Calculated properties

| Compound | Case | Theory | Remark | Result |
|---|---|---|---|---|
| non-crystalline In–Ga–Zn oxide with [In]:[Ga]:[Zn] = 2:1:3 | O atom (bonded to 1 In, 1 Ga and 1 Zn; 2.93 Å from the defect) at an O vacancy holding one H (charge -1; as H on metal; the missing O was bonded to 2 In, 1 Ga and 1 Zn; nearest metals In at 1.8 Å, In at 2.2 Å, Ga at 2.4 Å, Zn at 2.8 Å and Zn at 3.4 Å) | LAK on r²SCAN geometries | such values missed their lab check; a learned potential made the glass; it may ionize in a larger cell; metals trap two of the electrons, and in HSE06 such forms are almost never as stable as charge +1; includes a lasting rearrangement of the glass | ¹⁷O C_Q 4.47 MHz |
| amorphous oxide of In and Zn in the atomic ratio 1:5 | O atom (bonded to 4 Zn; 2.97 Å from the defect) at an O vacancy holding one H (charge -1; as H on metal; the missing O was bonded to 1 In and 3 Zn; nearest metals Zn at 1.9 Å, Zn at 2.0 Å, Zn at 2.1 Å, In at 2.6 Å and Zn at 3.1 Å) | DFT (r2SCAN) | such values missed their lab check; a learned potential made the glass; metals trap two of the electrons, and in HSE06 such forms are almost never as stable as charge +1 | ¹⁷O C_Q -1.84 MHz; asymmetry parameter of the nuclear quadrupole interaction 0.47 |
| amorphous In-Ga-Zn oxide (In:Ga:Zn = 1:3:6) | O atom (bonded to 1 In, 1 Ga and 1 Zn; 2.88 Å from the defect) at an O vacancy (charge +2; the missing O was bonded to 1 Ga and 3 Zn; nearest metals Zn at 2.0 Å, Zn at 2.1 Å, Zn at 2.1 Å, Ga at 2.5 Å and Zn at 3.2 Å) | HSE06 on r²SCAN geometries | such values missed their lab check; a learned potential made the glass | ¹⁷O C_Q 5.23 MHz |
| non-crystalline In–Ga–Zn oxide with [In]:[Ga]:[Zn] = 10:1:1 | O atom (bonded to 3 In and 1 Ga; 3.09 Å from the defect) at an O vacancy (charge 0; the missing O was bonded to 2 In and 1 Ga; nearest metals Ga at 1.5 Å, In at 1.6 Å, In at 2.3 Å, In at 3.2 Å and In at 3.5 Å) | DFT (r2SCAN) | such values missed their lab check; a learned potential made the glass | ¹⁷O C_Q -3.53 MHz; asymmetry parameter of the nuclear quadrupole interaction 0.39 |
| non-crystalline In–Ga–Zn oxide with [In]:[Ga]:[Zn] = 1:2:1 | O atom (bonded to 2 In and 1 Ga at 1.83 to 2.16 Å), non-defective cell, melt-quench realization 7 | DFT (r2SCAN) | such values missed their lab check; a learned potential made the glass | ¹⁷O C_Q 5.54 MHz; asymmetry parameter of the nuclear quadrupole interaction 0.21 |
| amorphous Ga-Zn oxide (Ga:Zn = 1:5) | O atom (bonded to 1 Ga and 2 Zn; to 1 Ga and 3 Zn without the defect; 2.61 Å from the defect) at an O vacancy holding one H (charge -1; as H on metal; the missing O was bonded to 1 Ga and 3 Zn; nearest metals Zn at 1.6 Å, Zn at 2.2 Å, Zn at 2.2 Å, Ga at 2.3 Å and Zn at 3.3 Å) | HSE06 on r²SCAN geometries | such values missed their lab check; a learned potential made the glass; it may ionize in a larger cell; metals trap two of the electrons, and in HSE06 such forms are almost never as stable as charge +1 | ¹⁷O C_Q 5.83 MHz |
| amorphous Ga-Zn oxide (Ga:Zn = 5:1) | O atom (bonded to 2 Ga and 1 Zn at 1.85 to 1.96 Å), defect-free, quenched sample 4 | DFT (r2SCAN) | such values missed their lab check; a learned potential made the glass | ¹⁷O C_Q -4.08 MHz; asymmetry parameter of the nuclear quadrupole interaction 0.70 |
| amorphous oxide of In and Ga in the atomic ratio 2:1 | O atom (bonded to 5 In at 2.16 to 2.60 Å), non-defective cell, melt-quench realization 3 | HSE06 on r²SCAN geometries | such values missed their lab check; a learned potential made the glass | ¹⁷O C_Q 2.01 MHz |
| amorphous In-Ga-Zn oxide (In:Ga:Zn = 5:1:6) | O atom (bonded to 1 In, 1 Ga and 2 Zn; 2.51 Å from the defect) at interstitial H (charge -1; as H on metal; nearest metals In at 1.8 Å, Ga at 2.2 Å, Zn at 2.6 Å, Zn at 2.7 Å and Ga at 2.9 Å) | LAK on r²SCAN geometries | such values missed their lab check; a learned potential made the glass; usually not the lowest form at this charge; the sign means little, as η is near 1 | ¹⁷O C_Q 1.54 MHz |
| amorphous oxide of Ga and Zn in the atomic ratio 1:2 | O atom (neighbours Zn at 1.95 Å (which has 4 O), Zn at 1.98 Å (3 O), Ga at 2.00 Å (4 O), Zn at 2.10 Å (4 O); 2.28 Å from the defect) at an O vacancy (charge 0; the missing O was bonded to 2 Ga and 2 Zn; nearest metals Ga at 1.5 Å, Zn at 1.5 Å, Ga at 1.9 Å, Zn at 2.9 Å and Ga at 3.5 Å) | LAK on r²SCAN geometries | such values missed their lab check; a learned potential made the glass | ¹⁷O C_Q -3.78 MHz; asymmetry parameter of the nuclear quadrupole interaction 0.20 |
| amorphous oxide of In and Ga in the atomic ratio 1:1 | O atom (bonded to 2 In and 1 Ga; to 3 Ga without the defect; 2.49 Å from the defect) at an O vacancy with one H 2.1 Å away (charge -1; as H on metal; the missing O was bonded to 3 Ga; the metals nearest to the vacant site are Ga at 1.7 Å, In at 1.7 Å, Ga at 2.7 Å, Ga at 3.3 Å and Ga at 3.4 Å) | LAK on r²SCAN geometries | such values missed their lab check; a learned potential made the glass; metals trap two of the electrons, and in HSE06 such forms are almost never as stable as charge +1; includes a lasting rearrangement of the glass | ¹⁷O C_Q -4.04 MHz |
| amorphous In-Ga-Zn oxide (In:Ga:Zn = 1:4:1) | O atom (bonded to 2 Ga and 1 Zn; 3.62 Å from the defect) at interstitial H (charge +1; as a hydroxyl; nearest metals Ga at 2.4 Å, Ga at 2.4 Å, Ga at 2.8 Å, Zn at 3.0 Å and Ga at 3.1 Å) | HSE06 on r²SCAN geometries | such values missed their lab check; a learned potential made the glass | ¹⁷O C_Q 5.96 MHz |